Computed values

orthorhombic Mg₂ZnO₃ (Cmc2₁) was studied in r2SCAN with HSE06 band edges (remark: only lower bounds), where its p-type Fermi-level pinning energy relative to the valence band maximum equals 0.13 eV and its E_C − E_F at the n-type dopability limit equals -0.90 eV.
The (111) surface of Mn3GeC (Pm-3m) (ending in half a plane of C over Mn3Ge) was studied in DFT (r2SCAN), where its WF equals 4.56 eV.